Simulation summary

[linear response in PBEsol] AgH2Pd2 (No. 164): electron-phonon coupling constant λ = 0.35